Q: What does r²SCAN+D3(BJ) give for an As-on-Se substitution in WNbS3Se (P3m1, No. 156) (25% As) (remark: doubtful)?
A: The D(E) averaged from about 0.4 eV below to about 0.4 eV above EF is 0.502 states/eV per atom.

Task: estimate the PBEsol result for a Ti-on-In substitution in InAgS2 (P3m1, No. 156) (1 in 9).
Answer: D(E) averaged from about 0.4 eV below to about 0.4 eV above EF 0.251 states/eV per atom, near-EF spin polarization 8.54 %, net spin magnetization integrated over the cell 0.373 Bohr magnetons and max. atomic spin moment ms 0.189 Bohr magnetons

Q: What does AM05 give for Hf substituting for Ti in TiNbO4 (I-4m2) (1 in 5) (remark: doubtful)?
A: The D(E) averaged from about 0.4 eV below to about 0.4 eV above EF is 0.507 states/eV per atom.

Q: What does PBEsol give for a neutral missing Cr atom (next to 1 C) in Cr2Nb2CN (P2_1/m, No. 11) (24-atom cell)?
A: The D(E) averaged from about 0.4 eV below to about 0.4 eV above EF is 0.510 states/eV per atom.

Q: What does PBE give for MgCd5 (P-62m)?
A: The D(E) averaged from about 0.4 eV below to about 0.4 eV above EF is 0.272 states/eV per atom.

Q: What does r²SCAN+rVV10 give for a S-on-Se substitution in PdTeSe (P3m1, No. 156) (1 in 9)?
A: The D(E) averaged from about 0.4 eV below to about 0.4 eV above EF is 0.403 states/eV per atom.

Task: estimate the r²SCAN+D3(BJ) result for a Cd-on-Y substitution in Sc4YN5 (I4/mmm, No. 139) (1 in 5).
Answer: D(E) averaged from about 0.4 eV below to about 0.4 eV above EF 0.110 states/eV per atom

Task: estimate the PBE result for a neutral H interstitial defect in cubic Ti2C (24-atom cell).
Answer: D(E) averaged from about 0.4 eV below to about 0.4 eV above EF 0.502 states/eV per atom